DFT results

orthorhombic NpPtMg2O8 in Cmmm / r²SCAN / mean atomic volume: 11.6 A^3/atom